Computed values

At the LDA level, BiPt2Sc2Sb (space group #115) shows an alloy formation enthalpy from the F-43m parent compounds ScPtSb and ScPtBi of 1.619 meV atom⁻¹.